Calculated properties

| Formula | Functional | Remark | Result |
|---|---|---|---|
| glassy Te45Ge44Se11 | r2SCAN with HSE06's shift | a learned potential made the glass; this method failed a lab check: Tauc gap, between like materials | theoretical Tauc gap 0.419 eV |
| amorphous Si70Ca24Ba6 oxynitride with 68% N | r2SCAN with HSE06's shift | a learned potential made the glass | theoretical Tauc gap 4.57 eV; refractive index at 633 nm 1.915 |
| glassy Sb54Se46 | r2SCAN with HSE06's shift | a learned potential made the glass; this method failed a lab check: Tauc gap, between like materials | theoretical Tauc gap 0.622 eV |
| glassy Si0.66Ca0.21Y0.13O1.07N0.44 | r2SCAN with HSE06's shift | a learned potential made the glass | theoretical Tauc gap 4.92 eV; refractive index at 633 nm 1.774 |
| glassy Si0.68B0.2Mg0.12O0.63N0.77 | r2SCAN with HSE06's shift | a learned potential made the glass | theoretical Tauc gap 4.98 eV; refractive index at 633 nm 1.778 |
| glassy Al0.87Ba0.13O0.75N0.46 | r2SCAN with HSE06's shift | a learned potential made the glass | theoretical Tauc gap 4.15 eV; refractive index at 633 nm 1.866 |
| amorphous La82Zr18 oxide | r2SCAN with HSE06's shift | a learned potential made the glass | theoretical Tauc gap 4.97 eV; refractive index at 633 nm 2.096 |
| glassy Te86Si14 | r2SCAN with HSE06's shift | a learned potential made the glass; this method failed a lab check: Tauc gap, between like materials | theoretical Tauc gap 0.725 eV |
| glassy Zr0.81Hf0.14Si0.05O2 | r2SCAN with HSE06's shift | a learned potential made the glass | theoretical Tauc gap 5.02 eV; refractive index at 633 nm 2.180 |
| glassy Te40Sb39Ge21 | r2SCAN with HSE06's shift | a learned potential made the glass; this method failed a lab check: Tauc gap, between like materials | theoretical Tauc gap 0.314 eV |
| glassy S46Te35Ge19 | r2SCAN with HSE06's shift | a learned potential made the glass; this method failed a lab check: Tauc gap, between like materials | theoretical Tauc gap 1.03 eV |
| glassy Al2O3-Y2O3 (33 mol% Y2O3, balance Al2O3) | r2SCAN with HSE06's shift | a learned potential made the glass | theoretical Tauc gap 5.76 eV; refractive index at 633 nm 1.786 |